Simulation summary

r2SCAN gives an interstitial Mn atom in organosilicate glass (SiCOH) with a single methyl group per Si (charge 0, mean over cells) (remark: the glass is a bond-switching model) a QTAIM charge of Mn at the start of migration of 1.21 e, a net spin moment at the initial site of the migration path of 5 μB, a d_min(Mn–X), X = any atom, migration initial state of 1.69 Å and an E_strain(IS) of the amorphous host, migration of 5.19 eV.

r2SCAN gives Mn_Zn at the (10-10) IDB* inversion domain boundary in zinc monoxide [P6₃mc] (charge 0) a Q_Bader(Mn), site nearest the fault plane of 1.43 e, a distance between manganese and its closest atom, for Mn on the site nearest the fault plane of 2.016 Å, a manganese Bader net charge away from the fault (bulk-like site) of 1.43 e, a Mn nearest-neighbour distance far from the fault plane of 2.032 Å and a defect relaxation volume away from the fault, in the bulk-like region of 2.7 Å³.